* calcite-type ZnCO3, Eu replacing Zn: r2SCAN with HSE06 band edges E(+/0) - E_VBM 2.98 eV, E_CBM - E(+/0) 2.84 eV
* α-Al2O3 (R-3c, rhombohedral), vacancy–Hf complex (v_{O}–Hf_{Al}): r2SCAN E(3+/2+) - E_VBM 1.69 eV, E(2+/+) - E_VBM 2.58 eV, E(+/0) - E_VBM 4.63 eV, E(0/−) - E_VBM 5.75 eV, E(−/2−) - E_VBM 6.62 eV, E(2−/3−) - E_VBM 7.06 eV
* YSi3N5 (P212121, orthorhombic), S replacing N, site 4a at 0.18 0.7 0.7: r2SCAN with HSE06 band edges E(+/−) - E_VBM 4.00 eV, E_CBM - E(+/−) 1.15 eV
* stannite CdAg2GeSe4, Co replacing Ge: DD-RSH-CAM E(0/−) - E_VBM 0.25 eV, E_CBM - E(0/−) 0.93 eV, E(−/2−) - E_VBM 0.56 eV, E_CBM - E(−/2−) 0.62 eV